DFT results

Compound, System, Theory, Remark, Interatomic distance between bonded O and Si atoms [Å], Oxygen–silicon bond distance to the adsorbate [Å]
"silanol-terminated SiO2 (α-cristobalite, (101) face) with 4.9 single ≡Si–OH sites per nm²", "surface O atom (bonded to Si, and to Si of the adsorbate; 0.1 Å above the adsorbate-free surface's top heavy atom) beside the adsorbed product of the step O-SiMe2(NMe2)* + H → O-SiMe(NMe2)* + CH4 (earlier: SiMe2(NMe2)2 binds at O-H and loses NMe2 as HNMe2), coverage 0.61 per nm²", r2SCAN+rVV10, the product may have lower forms, 1.61, 1.64